According to rev-vdW-DF2, the reaction Mo(acac)3* + O* → Mo(acac)2* + CH3C(O)2CHC(CH3)O* on Mo(110) precovered with 6.8 O per nm² (1.75 nm² cell, acac: acetylacetonate) (remark: a lower path, on which other bonds change too, may exist) has a Mo-O bond length in the transition state (breaking bond) of 2.84 Å, a r(C···O) of the newly forming bond in the transition structure of 1.46 Å, a magnitude of the TS imaginary frequency with the slab atoms held fixed of 86 cm⁻¹, a q_Bader(ads) at the TS of -2.45 e and a zero-point energy contribution to the forward activation barrier of -0.01 eV.

At the rev-vdW-DF2 level, the reaction Mo(CO)6* → Mo(CO)5* + CO* on Si-terminated tetragonal MoSi2(112) precovered with 4.8 I per nm² (1.65 nm² cell) shows a Mo-O bond length in the transition state (breaking bond) of 2.92 Å, a magnitude of the TS imaginary frequency with the slab atoms held fixed of 41 cm⁻¹, a q_Bader(ads) at the TS of -0.63 e and a zero-point energy contribution to the forward activation barrier of -0.03 eV.